When In₂AgNi [P2₁/m] is calculated with v2-sregTM, the DOS within ~0.2 eV of EF is 0.451 states/eV per atom.

When NiAu2InBi [P3m1] is calculated with LDA, the DOS within ~0.2 eV of EF is 0.537 states/eV per atom.

We ran optB88-vdW on Co₂NbZr₂ [Immm] and found that its DOS within ~0.2 eV of EF is 0.941 states/eV per atom.

When Pd₃PtMg₂ [Cmmm] is calculated with LDA, the DOS within ~0.2 eV of EF is 0.470 states/eV per atom.

When Al₅Cu₂NiCo₂ [Cm] is calculated with r2SCAN, the DOS within ~0.2 eV of EF is 0.506 states/eV per atom.

We ran r2SCAN+rVV10 on Al₅CuNi₂ [Imm2] and found that its DOS within ~0.2 eV of EF is 0.363 states/eV per atom.

When Ga₄PtIrSr₂ [Amm2] (under biaxial strain of +0.75% in the (001) plane) is calculated with MS-PBEl, the DOS within ~0.2 eV of EF is 0.422 states/eV per atom.

When PtAu₇ [I4/mmm] is calculated with HISS, the DOS within ~0.2 eV of EF is 0.276 states/eV per atom.

We ran r2SCAN on SrCaP4 [C2] (at 3 GPa) (remark: doubtful: the k-mesh, or the interpolation on it, may be too coarse) and found that its DOS within ~0.2 eV of EF is 0.232 states/eV per atom.

We ran r2SCAN+D3(BJ) on In₄SSe₃Te₂ [R3m] (in the unit cell of Sb₄SSe₃Te₂) and found that its DOS within ~0.2 eV of EF is 0.149 states/eV per atom.

When Hf₅As₄ [I4/m] is calculated with HSE06, the DOS within ~0.2 eV of EF is 0.417 states/eV per atom.

We ran LDA on WSe2 [P-3m1] (at 8 GPa) and found that its DOS within ~0.2 eV of EF is 0.334 states/eV per atom, its average Fermi velocity is 5.217 10⁵ m/s and its enthalpy relative to the P6̄m2 phase is 141.8 meV per atom.